First-principles data

With PET-MAD-S 1.6 (machine-learned potential), we obtain for hexagonal WS$_{3}$ [#191] a volume per atom of 27.1 Å³/atom.
With CHGNet 0.3.0+D3(BJ) (machine-learned potential), we obtain for trigonal Al$_{4}$TeSe$_{2}$S [#156] a volume per atom of 23.6 Å³/atom.
Calculations on monoclinic CdBe$_{3}$Te$_{4}$ [#8] with PBEsol yield a volume per atom of 24.9 Å³/atom.
With r2SCAN, we obtain for BaSrTi2O6 [Fm-3m] (+1.5% biaxial strain in the (001) plane) a volume per atom of 12.6 Å³/atom.